DFT results

[DFT-HSE06] monoclinic CoGeO₃(001) slab, slab thickness = 9.9 Å: highest spin moment of any atom = 2.704 μB
[r2SCAN+D3(BJ)] LiSc₂RuO₆ in #14 (remark: not the ground state): highest spin moment of any atom = 1.754 μB